Calculated properties

PBEsol run on indium gallium phosphide (In2GaP3) (Imm2), under uniaxial strain of -2.4% in the [001] direction, other dimensions fixed finished: energy difference ΔE with respect to the unstrained lattice = 4.708 meV per atom, tension-positive uniaxial stress = -2.618 GPa
PBE run on rubidium trifluorocadmate (RbCdF3) (Pm-3m), -2.25% biaxial strain parallel to (110) finished: energy difference ΔE with respect to the unstrained lattice = 5.809 meV per atom, mean in-plane stress σ_∥ (positive = tensile) = -2.105 GPa